According to MACE-MPA-0 (machine-learned potential), Sn4Ni3 [C2/m, monoclinic] (-0.5% uniaxial strain along [001]) has a strain-induced change in total energy of 0.155 meV per atom and a uniaxial stress (tension positive) of -0.549 GPa.
At the PET-MAD-S 1.6 (machine-learned potential) level, TaNb3As2P2 [Pmm2] shows a bulk modulus K of 163 GPa.